Simulation summary

We ran PBEsol on orthorhombic Ru₂RhNiAl₄ [Pmm2] (remark: without LO-TO splitting) and found that its top optical phonon is 406 cm-1.
When triclinic Ru₄Al₃In₉ [P1] (+2.4% biaxial strain in the (001) plane) is calculated with SevenNet-l3i5 (machine-learned potential) (remark: without LO-TO splitting), the top optical phonon is 332 cm-1.
When cubic HfWCu₄ [F4̄3m] is calculated with HSE06 (remark: doubtful; without LO-TO splitting), the top optical phonon is 313 cm-1.
When rhombohedral NaRb₂TlBr₆ [R3̄] is calculated with r2SCAN (remark: without LO-TO splitting), the top optical phonon is 163 cm-1.